formula  symmetry  case  method  remark  result
amorphous InGaZnO_x (In/Ga/Zn molar ratio 4/1/1)  -  In atom (bonded to 6 O; 3.28 Å from the defect) at interstitial H (charge -1; as a hydroxyl; nearest metals In at 2.6 Å, In at 2.7 Å, In at 2.8 Å, Zn at 3.2 Å and In at 3.2 Å)  LAK on r2SCAN geometries  such values missed their lab check, which had only other elements; a learned potential made the glass; it may ionize in a larger cell; metals trap two of the electrons, and in HSE06 such forms are almost never as stable as charge +1  quadrupole coupling C_Q of ¹¹⁵In 136 MHz
wurtzite AlN  P6₃mc  H at an interstitial site (Hᵢ), defect charge of +1  PBEsol (partly with r2SCAN force constants) + T-matrix  not checked against measurements; the defect's scattering is probably a little low; a charged defect's resonance can depend on the cell's size; rough, as an atom is too loosely held to be harmonic  lowest resonant phonon-scattering frequency (sharp or broad, from the scattering phase shifts) 1.7 THz
W(110) (clean surface)  -  C atom (in C2H6N; bonded to 3 H and N; one of 2 alike) of the adsorbed product of the step Hf(NMe2)4 → Hf(NMe2)3* + NMe2*, adsorption density 0.88 nm⁻²  PBEsol ΔSCF on r2SCAN+rVV10 geometries  not checked against measurements; the product may have lower forms  core-level C 1s binding-energy shift (relative to C bonded to 3 H and N in gaseous Hf(NMe2)4, a mean over 8 such atoms, after adding the adsorbate-free surface's work function) -0.69 eV
α-cristobalite SiO2(101) with 4.9 single silanols per nm²  -  band of the Si-O stretch of OH bonded to Hf and Si (one mode per cell) at the reacting site before the step O-HfI3* + NH3 → O-HfI2(NH2)* + HI (earlier: HfI4 binds at O-H and loses I as HI), 1.6 nm² cell  rev-vdW-DF2  -  mean length of the stretching bonds 1.692 Å
RhAl  Pm-3m  Ta migration by the vacancy mechanism, on Al's site, paired with a vacancy of Al  r2SCAN meta-GGA  not checked against measurements; may not be converged with the cell's size  solute-vacancy binding energy (positive if they attract) 0.24 eV
wurtzite GaN  P6₃mc  Ag at an interstitial site (Agᵢ), charge +2, spin 1/2, about Cs symmetry, nucleus: Ga with 4 N at 1.85 to 2.11 Å, 1 Ag at 2.35 Å and 3 Ga at 2.58 to 2.67 Å, part of the defect, 3.54 Å from the atom with the most spin  HSE06 hybrid DFT  the isotropic part lacks core polarization  principal ⁶⁹Ga hyperfine value (smallest in size) 12.9 MHz; principal ⁶⁹Ga hyperfine value (middle in size) 13.6 MHz; principal ⁶⁹Ga hyperfine value (largest in size) 15.2 MHz
the reaction Ru(CH3)Cp(CO)2* → Ru(CH3)Cp(CO)* + CO* on Ru(0001) precovered with 7.5 CO per nm²  -  1.59 nm² cell  rev-vdW-DF2  this method missed its lab check on clean surfaces' barriers  activation barrier from the adsorbed reactant 0.38 eV; energy of the transition state relative to the gas-phase reactant -2.16 eV; energy of the transition state less that on the clean surface, both relative to the gas 0.48 eV
TS-1 of the aqueous Zr–N bond cleavage of ZrF₃–NH₂ (cluster representing an oxidised ZrN_x surface) by HCl  -  3 further explicit waters, etchant at 1 mol/L, its parts already together, a path on which the metal first binds the new group; at this point: Zr-Cl forms  ωB97M-V/SMD//B3LYP-D4  -  Zr-N Wiberg bond order (bond to the leaving group) 0.41; intrinsic atomic orbital charge on the central Zr 1.81 e; intrinsic atomic orbital charge on the leaving N -0.76 e; Zr-Cl Wiberg bond order (forming bond) 0.22
the reaction Rh(cyclo[CCH2CH2CHCHCH2CH2CH])(EtCp)* → Rh(EtCp)* + cyclo[CCH2CH2CHCHCH2CH2CH]* on Rh(100)  -  -  harmonic transition-state theory on optB88-vdW//rev-vdW-DF2  the same calculation in rev-vdW-DF2 missed its lab check on barriers; an adsorbate's ring lies on the surface, and has nearly left its metal; a much lower path may exist; DFT didn't follow the whole path; the saddle is mainly another motion than the bond's breaking  log10 of the forward rate constant in s⁻¹ (200 °C) -4.6; log10 of the forward rate constant in s⁻¹ (300 °C) -1.5; log10 of the forward rate constant in s⁻¹ (400 °C) 0.7
OH-terminated anatase TiO₂(001) with 4.7 terminal OH groups per nm²  -  reaction O-H* + Ti(OEt)4 → O-Ti(OEt)3* + EtOH (first ligand exchange), surface supercell of 1.28 nm²  ωB97M-V//r2SCAN+rVV10  not checked against measurements  adsorption energy before reaction (negative if bound) -2.37 eV; reaction energy (from the separated reactants to the separated products, at the best site found) -1.65 eV
gas-phase dissociation YCp2Br⁺ → YCp2 + Br⁺  -  -  ωB97M-V//ωB97X-D3(BJ)  not checked against measurements  dissociation energy at 0 K 8.45 eV
amorphous form of InGaZnO₄  -  O atom (of a hydroxyl; neighbours In at 2.05 Å (which has 6 O), In at 2.12 Å (6 O); H at 0.978 Å; 0.98 Å from the defect) at interstitial H (charge +1; as a hydroxyl; nearest metals Ga at 2.3 Å, In at 2.5 Å, Zn at 2.5 Å, In at 2.8 Å and In at 3.4 Å), broadened by 1 eV, energy scale aligned to the experimental peak of ZnO  r2SCAN with half a core hole  not checked against measurements; a learned potential made the glass; includes a lasting rearrangement of the glass  peak cross-section of the O K-edge absorption (1st of 2 peaks) 0.63 Mb; peak cross-section of the O K-edge absorption (2nd of 2 peaks) 1.55 Mb
Cl/GaAs(110) with 11.8 Cl atoms nm⁻² adsorbed on the originally clean surface  -  removal of one surface atom as AsCl3(g), cell area 1.35 nm²  RPBE//r2SCAN+rVV10  not checked against measurements; a rebuilt layer, which a real surface needn't reach; an upper bound  removal energy (at the easiest site found, with any ligands taken from the surface) 0.63 eV
amorphous Al₂O₃ surface with OH at an areal density of 7.2 nm⁻²  -  Hf atom (bonded to O and 11 C, and to O of the surface) of intact adsorbed Hf(MeCp)2Me(OMe), adsorption density 0.45 nm⁻²  r2SCAN on r2SCAN+rVV10 geometries  one small patch, and a learned potential made the glass; the surface is metastable, as it has a lower form; a bond of the surface opens  Bader charge of Hf (ground state) 2.25 e; Bader charge of Hf (with the core hole, counting its charge) 2.15 e; adsorbate's gain of Bader electrons with the core hole (which overstates the charge transfer) 0.13
Cl* on Co/Si-terminated CoSi₂(110)  -  Cl areal density 1.2 nm⁻², minimum-energy site  rev-vdW-DF2  -  height of Cl above the clean surface's top atoms 1.83 Å; distance from Cl to the nearest Si 2.22 Å; distance from Cl to the nearest Co 2.38 Å; Bader charge of Cl -0.64 e
a-In-Ga-O (cation ratio In:Ga = 1:2)  -  O atom (bonded to 1 In and 2 Ga at 1.85 to 2.28 Å), pristine structure from quench run 3  LAK on r2SCAN geometries  such values missed their lab check; a learned potential made the glass  quadrupole coupling C_Q of ¹⁷O 2.87 MHz